Calculated properties

Task: estimate the PET-OMat-S (machine-learned potential) result for a neutral Al antisite on the Pt site (next to 8 Al and 2 Ir) in intermetallic IrPt2CuAl8 (C222, #21) (36-atom cell, from the pure elements).
Answer: formation energy 1.64 eV

Task: estimate the r2SCAN+D4 result for a neutral Ag monovacancy (next to 3 Ag, 1 S and 2 Te) in Ag2TeS (Cmc21, #36) (32-atom cell, from the pure elements) (remark: doubtful: it includes the strain energy of another functional's geometry).
Answer: formation energy 0.08 eV

Q: What does DFT-LDA give for neutral interstitial O in Ti8C4N3O (R-3m, #166) (32-atom cell, from the pure elements) (remark: doubtful: it includes the strain energy of another functional's geometry)?
A: The formation energy is 0.65 eV.

Task: estimate the GGA-PBEsol result for a neutral Nb antisite on the Te site in NbAg3Se2Te2 (Cmm2, #35) (32-atom cell, from the pure elements).
Answer: formation energy 5.44 eV